DFT results

Crystal, System, Functional, Remark, Result
chlorine–titanium neutral-atom pair in isolation, "lowest state found, E(AB) − E(A) − E(B)", scalar-relativistic ωB97M-V, not checked against measurements, interatomic potential at 1.1 Å 49.49 eV; interatomic potential at 1.2 Å 32.09 eV; interatomic potential at 1.3 Å 20.02 eV; interatomic potential at 1.4 Å 11.78 eV; interatomic potential at 1.5 Å 6.088 eV; interatomic potential at 1.6 Å 2.183 eV
an isolated pair of neutral Cl and Ir atoms, "lowest electronic state found, relative to the separate atoms", scalar-relativistic PBE0, "not checked against measurements; lacks spin-orbit coupling, which matters here", interatomic potential at 1 Å 130.4 eV; interatomic potential at 1.1 Å 79.57 eV; interatomic potential at 1.2 Å 48.40 eV; interatomic potential at 1.3 Å 28.83 eV; interatomic potential at 1.4 Å 16.34 eV; interatomic potential at 1.5 Å 8.358 eV
helium–indium neutral-atom pair in isolation, "lowest state found, E(AB) − E(A) − E(B)", scalar-relativistic MP2, not checked against measurements, interatomic potential at 0.3 Å 863.1 eV; interatomic potential at 0.35 Å 594.9 eV; interatomic potential at 0.4 Å 419.8 eV; interatomic potential at 0.45 Å 303.8 eV; interatomic potential at 0.5 Å 225.5 eV; interatomic potential at 0.6 Å 132.9 eV
neon–strontium neutral-atom pair in isolation, "lowest state found, E(AB) − E(A) − E(B)", scalar-relativistic Hartree-Fock, not checked against measurements, interatomic potential at 1.8 Å 3.640 eV; interatomic potential at 2 Å 1.789 eV; interatomic potential at 2.2 Å 0.972 eV; interatomic potential at 2.4 Å 0.604 eV; interatomic potential at 2.6 Å 0.421 eV; interatomic potential at 2.8 Å 0.314 eV
an isolated pair of neutral Be and Cs atoms, "lowest electronic state found, relative to the separate atoms", scalar-relativistic r2SCAN, not checked against measurements, interatomic potential at 1.5 Å 10.40 eV; interatomic potential at 1.6 Å 7.460 eV; interatomic potential at 1.8 Å 4.113 eV; interatomic potential at 2 Å 2.566 eV; interatomic potential at 2.2 Å 1.649 eV; interatomic potential at 2.4 Å 0.863 eV
an isolated pair of neutral Cd and Cs atoms, "lowest electronic state found, relative to the separate atoms", scalar-relativistic LDA, not checked against measurements, interatomic potential at 2.4 Å 2.277 eV; interatomic potential at 2.6 Å 1.312 eV; interatomic potential at 2.8 Å 0.702 eV; interatomic potential at 3 Å 0.282 eV; interatomic potential at 3.25 Å -0.012 eV; interatomic potential at 3.5 Å -0.153 eV
iron–bromine neutral-atom pair in isolation, "lowest state found, E(AB) − E(A) − E(B)", scalar-relativistic PBE0, not checked against measurements, interatomic potential at 2 Å -2.597 eV
an isolated pair of neutral Zn and Nb atoms, "lowest electronic state found, relative to the separate atoms", scalar-relativistic MP2, not checked against measurements, interatomic potential at 1.8 Å 4.672 eV; interatomic potential at 2 Å 1.775 eV; interatomic potential at 2.2 Å 0.435 eV; interatomic potential at 2.4 Å -0.236 eV; interatomic potential at 2.6 Å -0.451 eV
boron–yttrium neutral-atom pair in isolation, "lowest state found, E(AB) − E(A) − E(B)", scalar-relativistic CCSD(T), not checked against measurements, interatomic potential at 1.5 Å 3.293 eV; interatomic potential at 1.6 Å 1.648 eV; interatomic potential at 1.8 Å -0.158 eV; interatomic potential at 2 Å -1.586 eV
fluorine–manganese neutral-atom pair in isolation, "lowest state found, E(AB) − E(A) − E(B)", scalar-relativistic CCSD(T), not checked against measurements, interatomic potential at 0.9 Å 49.11 eV; interatomic potential at 1 Å 30.06 eV; interatomic potential at 1.1 Å 17.46 eV; interatomic potential at 1.2 Å 8.422 eV; interatomic potential at 1.3 Å 2.892 eV; interatomic potential at 1.4 Å -0.391 eV
phosphorus–vanadium neutral-atom pair in isolation, "lowest state found, E(AB) − E(A) − E(B)", scalar-relativistic CCSD(T), not checked against measurements, interatomic potential at 0.15 Å 11776.8 eV; interatomic potential at 0.2 Å 6745.2 eV; interatomic potential at 0.25 Å 4307.3 eV; interatomic potential at 0.3 Å 2895.7 eV; interatomic potential at 0.35 Å 1967.2 eV; interatomic potential at 0.4 Å 1380.3 eV
copper–lanthanum neutral-atom pair in isolation, "lowest state found, E(AB) − E(A) − E(B)", scalar-relativistic MP2, not checked against measurements, interatomic potential at 1 Å 154.2 eV; interatomic potential at 1.1 Å 95.15 eV; interatomic potential at 2.2 Å -1.271 eV
an isolated pair of neutral C and Cr atoms, "lowest electronic state found, relative to the separate atoms", scalar-relativistic PBE0, not checked against measurements, interatomic potential at 1.4 Å -1.792 eV
magnesium–chromium neutral-atom pair in isolation, "lowest state found, E(AB) − E(A) − E(B)", scalar-relativistic PBE0, not checked against measurements, interatomic potential at 0.45 Å 830.1 eV; interatomic potential at 0.5 Å 606.9 eV; interatomic potential at 0.6 Å 352.0 eV; interatomic potential at 0.7 Å 223.4 eV; interatomic potential at 0.8 Å 148.7 eV; interatomic potential at 0.9 Å 98.57 eV
sodium–molybdenum neutral-atom pair in isolation, "lowest state found, E(AB) − E(A) − E(B)", scalar-relativistic CCSD(T), "not checked against measurements; less sure, as one determinant describes the pair poorly", interatomic potential at 1.8 Å 3.972 eV; interatomic potential at 2 Å 1.681 eV; interatomic potential at 2.2 Å 0.441 eV; interatomic potential at 2.4 Å -0.244 eV; interatomic potential at 2.6 Å -0.600 eV
an isolated pair of neutral Te and Os atoms, "lowest electronic state found, relative to the separate atoms", scalar-relativistic r2SCAN, "not checked against measurements; lacks spin-orbit coupling, which matters here", interatomic potential at 2 Å -0.473 eV; interatomic potential at 2.2 Å -2.867 eV
magnesium–cadmium neutral-atom pair in isolation, "lowest state found, E(AB) − E(A) − E(B)", scalar-relativistic Hartree-Fock, not checked against measurements, interatomic potential at 0.5 Å 1112.8 eV; interatomic potential at 0.6 Å 635.6 eV; interatomic potential at 0.7 Å 389.1 eV; interatomic potential at 0.8 Å 250.7 eV; interatomic potential at 0.9 Å 162.6 eV; interatomic potential at 1 Å 104.6 eV
boron–tin neutral-atom pair in isolation, "lowest state found, E(AB) − E(A) − E(B)", scalar-relativistic MP2, not checked against measurements, interatomic potential at 0.4 Å 993.3 eV; interatomic potential at 0.45 Å 736.7 eV; interatomic potential at 0.5 Å 556.9 eV; interatomic potential at 0.6 Å 320.4 eV; interatomic potential at 0.7 Å 187.7 eV; interatomic potential at 0.8 Å 113.9 eV
carbon–oxygen neutral-atom pair in isolation, "lowest state found, E(AB) − E(A) − E(B)", scalar-relativistic r2SCAN, not checked against measurements, interatomic potential at 0.25 Å 744.3 eV; interatomic potential at 0.3 Å 507.6 eV; interatomic potential at 0.35 Å 366.1 eV; interatomic potential at 0.4 Å 268.7 eV; interatomic potential at 0.45 Å 194.1 eV; interatomic potential at 0.5 Å 136.9 eV
boron–hafnium neutral-atom pair in isolation, "lowest state found, E(AB) − E(A) − E(B)", scalar-relativistic ωB97M-V, "not checked against measurements; lacks spin-orbit coupling, which matters here", interatomic potential at 0.7 Å 185.2 eV; interatomic potential at 0.8 Å 109.8 eV; interatomic potential at 0.9 Å 64.95 eV; interatomic potential at 1 Å 38.61 eV; interatomic potential at 1.1 Å 23.20 eV; interatomic potential at 1.2 Å 13.96 eV
cadmium–mercury neutral-atom pair in isolation, "lowest state found, E(AB) − E(A) − E(B)", scalar-relativistic PBE0, not checked against measurements, interatomic potential at 2.6 Å 0.426 eV; interatomic potential at 2.8 Å 0.155 eV; interatomic potential at 3 Å 0.033 eV
calcium–molybdenum neutral-atom pair in isolation, "lowest state found, E(AB) − E(A) − E(B)", scalar-relativistic MP2, "not checked against measurements; less sure, as one determinant describes the pair poorly", interatomic potential at 1.8 Å 3.843 eV; interatomic potential at 2 Å 2.567 eV; interatomic potential at 2.2 Å 1.917 eV
cobalt–yttrium neutral-atom pair in isolation, "lowest state found, E(AB) − E(A) − E(B)", scalar-relativistic r2SCAN, not checked against measurements, interatomic potential at 0.6 Å 950.4 eV; interatomic potential at 0.7 Å 530.9 eV; interatomic potential at 0.8 Å 293.0 eV
an isolated pair of neutral Ar and Ge atoms, "lowest electronic state found, relative to the separate atoms", scalar-relativistic CCSD(T), not checked against measurements, interatomic potential at 0.9 Å 149.0 eV; interatomic potential at 1 Å 100.7 eV; interatomic potential at 1.1 Å 68.04 eV; interatomic potential at 1.2 Å 45.76 eV; interatomic potential at 1.3 Å 30.69 eV; interatomic potential at 1.4 Å 20.61 eV